Computed values

compound & space group & system & theory & result & lab value \\
\hline
Ga5As2Sb3 & - & (100) film, about 8 Å thick ({110} on the underlying cubic axes) & PBEsol & computed band gap 0.70 eV & - \\
Cu2GaAlO4 & Pnnm & (001) face, 4.4 Å film & PBEsol & average nearest-neighbor distance ⟨d_NN⟩ 1.816 Å; height difference between the highest and lowest nuclei in the film 3.045 Å; minimum interatomic distance 1.758 Å & - \\
CsCl-type AlRu & - & - & PBE & compression modulus 204 GPa & bulk modulus 208 GPa \\
YAgTe2 & P-421m & - & PBEsol & ΔH_f -0.91 eV atom⁻¹ & - \\
Pb2Si4C5Ge & Cm & - & LAK & density of states within about 0.4 eV of the Fermi energy 0.056 states/eV per atom & - \\
Ni2Ge & P63/mmc & Cd substituting for Ge, 8.33% Cd & PBE & density of states within about 0.4 eV of the Fermi energy 0.607 states/eV per atom & - \\
sodium tantalate & R-3c & - & r2SCAN & lattice constant a 5.492 Å; c-axis length 13.59 Å; theoretical density 7.070 g cm⁻³; average nearest-neighbor distance ⟨d_NN⟩ 2.062 Å; average distance between Na and its 3 nearest neighbours 2.380 Å & NaTaO3 (Pnma): density 7.127 g/cm³ (single crystal) \\
Cd4HgS5 & R3m & - & PBEsol & min. optical phonon freq. at Γ (imag. as negative) 22.71 1/cm & - \\
Sc2AlN3 & P-3m1 & (10-10) face, 5.3 Å film & PBEsol & γ_surf 2.74 J/m2 & - \\
ScHgGaO4 & R3m & (11-20) surface, 5.0 Å film & PBE & computed E_g^dir 2.579 eV & - \\
In3P2Sb & I-4m2 & (100) surface, 6.6 Å film & PBEsol & IP 4.73 eV & - \\
Hf3Si3N8 & Imm2 & - & PET-MAD-S 1.6 (machine-learned potential) & highest phonon frequency at q = 0 for the cell used in the calculation 998.9 1/cm & - \\
Ti2CrN3 & P-3m1 & (10-10) face, 5.1 Å film & PBEsol & density of states within about 0.2 eV of the Fermi energy 0.445 states/eV per atom; spin polarization near E_F 27.81 % & - \\
Hf2Sn2S5Se2Te & P1 & - & PET-MAD-S 1.6 (machine-learned potential) & volume 25.2 Å^3/atom & - \\
WMo3C4 & Pmm2 & neutral Mo monovacancy (V_Mo) (site 2 of 2), 32-atom cell & PBE & density of states within about 0.4 eV of the Fermi energy 0.326 states/eV per atom & - \\
W4SSe7 & P3m1 & neutral S interstitial, 36-atom cell & HSE06@PBE & computed largest E_g near the Fermi energy 0.881 eV; computed gap between the highest occupied and lowest unoccupied levels 0.881 eV & - \\